Formula & Symmetry & Case & Theory & Remark & Result \\
\hline
RuSi (ruthenium silicide) & Pm$\bar{3}$m, no. 221 & Sn solute, rich limits from the elemental reference phases or the onset of spontaneous vacancy formation, neglecting secondary compound phases & optB86b-vdW on r²SCAN geometries & the same calculation in r2SCAN missed its lab check & equilibrium activation energy for diffusion by the Si vacancy mechanism, relative to its most stable site (Ru-rich limit) 2.04 eV; equilibrium E$_a$ for Si-vacancy-assisted diffusion from the ground-state site, Si-rich 2.64 eV \\
IrSi (iridium silicide) & Pnma, no. 62 & Bi solute, rich limits from the elemental reference phases or the onset of spontaneous vacancy formation, neglecting secondary compound phases & RPBE on r²SCAN geometries & the same calculation in r2SCAN missed its lab check; this route is in doubt & equilibrium activation energy for diffusion by the Si vacancy mechanism, relative to its most stable site (Ir-rich limit) 2.72 eV; equilibrium E$_a$ for Si-vacancy-assisted diffusion from the ground-state site, Si-rich 4.23 eV \\
NiSi$_2$ (nickel silicide) & Fm$\bar{3}$m, no. 225 & Ir solute, rich limits from the elemental reference phases or the onset of spontaneous vacancy formation, neglecting secondary compound phases & r2SCAN & this method missed its lab check; may not be converged with the cell's size; this route is in doubt & equilibrium activation energy for diffusion by the Si vacancy mechanism, relative to its most stable site (Ni-rich limit) 2.03 eV; equilibrium E$_a$ for Si-vacancy-assisted diffusion from the ground-state site, Si-rich 2.70 eV \\
TiSi (titanium silicide) & Pnma, no. 62 & Zn solute, rich limits from the elemental reference phases or the onset of spontaneous vacancy formation, neglecting secondary compound phases & r2SCAN & this method missed its lab check & equilibrium activation energy for diffusion by the Si vacancy mechanism, relative to its most stable site (Ti-rich limit) 4.26 eV; equilibrium E$_a$ for Si-vacancy-assisted diffusion from the ground-state site, Si-rich 5.87 eV \\
TiSi$_2$ (titanium silicide) & Cmcm, no. 63 & La solute, rich limits from the elemental reference phases or the onset of spontaneous vacancy formation, neglecting secondary compound phases & RPBE on r²SCAN geometries & the same calculation in r2SCAN missed its lab check & equilibrium activation energy for diffusion by the Si vacancy mechanism, relative to its most stable site (Ti-rich limit) 0.07 eV; equilibrium E$_a$ for Si-vacancy-assisted diffusion from the ground-state site, Si-rich 2.82 eV \\
RhSi (rhodium silicide) & Pnma, no. 62 & Li solute, rich limits from the elemental reference phases or the onset of spontaneous vacancy formation, neglecting secondary compound phases & RPBE on r²SCAN geometries & the same calculation in r2SCAN missed its lab check & equilibrium activation energy for diffusion by the Si vacancy mechanism, relative to its most stable site (Rh-rich limit) 1.72 eV; equilibrium E$_a$ for Si-vacancy-assisted diffusion from the ground-state site, Si-rich 4.84 eV \\
NiSi & Pnma & dissolved Be, rich limits set by the pure elements or spontaneous vacancies, ignoring other compounds & optB86b-vdW on r²SCAN geometries & the same calculation in r2SCAN missed its lab check & equilibrium activation energy for diffusion by the Si vacancy mechanism, relative to its most stable site (Ni-rich limit) 1.82 eV; equilibrium E$_a$ for Si-vacancy-assisted diffusion from the ground-state site, Si-rich 2.81 eV \\
ZrSi$_2$ (zirconium silicide) & Cmcm, no. 63 & Pt solute, rich limits from the elemental reference phases or the onset of spontaneous vacancy formation, neglecting secondary compound phases & r2SCAN & this method missed its lab check & equilibrium activation energy for diffusion by the Si vacancy mechanism, relative to its most stable site (Zr-rich limit) 1.94 eV; equilibrium E$_a$ for Si-vacancy-assisted diffusion from the ground-state site, Si-rich 2.73 eV \\